Computed values

Formula & Symmetry & System & Method & ΔE relative to the R3m ordered structure (20% unlike pairs) [meV per atom] \\
\hline
Pb$_4$SSe$_2$Te & R3m, #160 & R3m order with 10% unlike pairs & PBEsol & 0.659 \\